DFT results

ThZrN2I2 in P4mm, No. 99 | RS-DDH | theoretical energy band gap 2.69 eV